{"compound": "BaMgIn₃(100) surface", "space_group": "I4̄m2", "system": "7.2 Å slab", "method": "r²SCAN", "WF [eV]": 3.60}
{"compound": "CoPt₂Ni₃(112̄0) surface", "space_group": "P3m1", "system": "6.6 Å slab", "method": "PBEsol", "WF [eV]": 4.87}
{"compound": "CaAu₂Si₂(100) surface", "space_group": "I4/mmm", "system": "12.9 Å slab", "method": "PBEsol", "WF [eV]": 4.35}
{"compound": "FeCo7", "space_group": "P-6m2", "system": "(11-20) surface, 6.1 Å film", "method": "HISS", "WF [eV]": 3.95}
{"compound": "Fe₂Co₂Ge", "system": "(0001) film, approximately 12 Å thick, indexed in the unit cell of the ordered structure", "method": "GAM", "WF [eV]": 3.79}
{"compound": "MnFe3Ni", "space_group": "R3m", "system": "(11-20) surface, 7.3 Å film", "method": "r²SCAN", "remark": "doubtful", "WF [eV]": 3.97}
{"compound": "RuFeP₄(110) surface", "space_group": "P2/m", "system": "4.9 Å slab", "method": "r²SCAN", "remark": "doubtful", "WF [eV]": 4.56}
{"compound": "PtHg", "system": "(110) film, around 8 Å in thickness", "method": "HSE06", "WF [eV]": 4.71}
{"compound": "Fr₂PtH₂(100) surface", "space_group": "I4/mmm", "system": "6.6 Å slab", "method": "HSE06", "WF [eV]": 2.54}
{"compound": "PdAu₁₂In₆(0001) surface", "space_group": "R3̄", "system": "8.0 Å slab", "method": "optB86b-vdW", "WF [eV]": 4.72}
{"compound": "SrMgZn", "space_group": "P-6m2", "system": "(11-20) surface, 4.8 Å film", "method": "r²SCAN-L", "WF [eV]": 3.00}
{"compound": "Ag₈Al(001) surface", "space_group": "I4/mmm", "system": "4.1 Å slab", "method": "HISS", "remark": "doubtful", "WF [eV]": 4.24}